DFT results

Task: estimate the HSE06 result for tetragonal Hg2MgTe3 (No. 119).
Answer: computed smallest direct gap 0.873 eV

Task: estimate the RS-DDH result for Cs2PbS2O8 (R-3m).
Answer: computed smallest direct gap 7.524 eV

Task: estimate the HSE06 result for tetragonal ordered ZnSn0.5Si0.5As2 (No. 121) (under biaxial strain of +1.6% in the (001) plane, other dimensions fixed).
Answer: computed smallest direct gap 0.573 eV, energy relative to the unstrained cell 5.659 meV/atom and mean in-plane stress, positive in tension 2.331 GPa

Q: What does HSE06 give for rhombohedral BiFeO3 (under biaxial strain of +2% in the (10-10) plane, other dimensions fixed)?
A: The computed smallest direct gap is 3.673 eV, the largest spin moment on one atom is 4.069 μB, the energy relative to the unstrained cell is 5.818 meV/atom and the mean in-plane stress, positive in tension is 3.558 GPa.
Experimentally, unstrained BiFeO3 (R3c) has an ordered moment of 3.75 μB (for Fe).

Q: What does HSE06 give for monoclinic ordered Sn0.5Si2.5N4 (No. 6)?
A: The computed smallest direct gap is 4.696 eV.

Task: estimate the CAM-B3LYP+SOC result for Sb2O5 (Fdd2) (-2% biaxial strain in the (001) plane).
Answer: computed smallest direct gap 6.047 eV

Q: What does DD-r²SCANH give for orthorhombic ClH2HgN (No. 51) (+1% [010] uniaxial strain, lateral dimensions fixed)?
A: The computed smallest direct gap is 5.100 eV.

Q: What does PBEsol give for tetragonal OSeZr (No. 129)?
A: The computed smallest direct gap is 0.423 eV.